DFT results

According to DFT (LDA), La2Ru2GeSi (P4mm) (remark: doubtful: it includes the strain energy of another functional's geometry) has a formation energy of -0.71 eV/atom.